DFT results

## Fr2Cu2Cl5 (No. 74)
r2SCAN+rVV10 results
ΔHf: -1.43 eV atom⁻¹

## Sr6ZnGa (No. 139)
r2SCAN meta-GGA results
ΔHf: -0.15 eV atom⁻¹

## Ba6As3Br2Cl (No. 164)
r2SCAN+rVV10 results
ΔHf: -1.94 eV atom⁻¹

## Na2SrAsH (No. 123)
r2SCAN meta-GGA results
ΔHf: -0.70 eV atom⁻¹

## SrPb2IrO6 (P21/c)
r2SCAN meta-GGA results
ΔHf: -1.49 eV atom⁻¹

## CuMg2Nb2O8 (No. 15)
r2SCAN meta-GGA results
ΔHf: -2.59 eV atom⁻¹

## HgMnF6 (No. 148)
r2SCAN+U results
ΔHf: -2.21 eV atom⁻¹

## CoPd2Se4 (No. 74)
r2SCAN meta-GGA results
ΔHf: -0.35 eV atom⁻¹

## WRh5 (No. 38)
r2SCAN meta-GGA results
ΔHf: -0.14 eV atom⁻¹

## Cs3GaAs2 (No. 14)
r2SCAN+rVV10 results
ΔHf: -0.66 eV atom⁻¹

## KPbNiF6 (P312)
r2SCAN+U results
ΔHf: -2.40 eV atom⁻¹

## Gd10Si8O3 (P6/mmm)
r2SCAN meta-GGA results
ΔHf: -1.45 eV atom⁻¹

## YbCrO3 (No. 62)
r2SCAN+U results
ΔHf: -3.00 eV atom⁻¹

## Mg2Ir3Si (No. 65)
r2SCAN meta-GGA results
ΔHf: -0.61 eV atom⁻¹

## Tl2HfI4Cl2 (C2/m)
r2SCAN+rVV10 results
ΔHf: -1.23 eV atom⁻¹

## Na3Nd2SbSe6 (No. 12)
r2SCAN+rVV10 results
ΔHf: -1.55 eV atom⁻¹